compound & symmetry & system & theory & remark & result \\
\hline
monoclinic Sn₂Ge₅Se₂Te₅ & Cm & - & CAM-B3LYP+SOC & - & calculated largest gap near E_F 2.419 eV; calculated energy gap between occupied and unoccupied states 2.419 eV \\
monoclinic scandium gallium aluminum nitride ScGa₃Al₃N₇ & Cm & Zn on the Al site (site 2 of 3), 1 in 9 & r²SCAN & - & substitutional energy 4.6 eV \\
β-TiCu₃ (100) & - & 8.5 Å film & TM & - & density of electronic states g(E) within roughly 0.2 eV on either side of the Fermi level 0.786 states/eV per atom \\
monoclinic intermetallic MnPt₂Cu₆ (100) & C2/m & 21.0 Å film & LDA & not the ground state & work function 4.5 eV \\